DFT results

At the rev-vdW-DF2 level, AlBr adsorbed on the Mo (321) facet (remark: this method missed its lab check on binding energies; some starts fell apart, so it may be short-lived) shows a G_ads (harmonic), 10 Pa, 200 °C of -2.57 eV, a G_ads (harmonic), 10 Pa, 300 °C of -2.33 eV and a G_ads (harmonic), 10 Pa, 400 °C of -2.08 eV.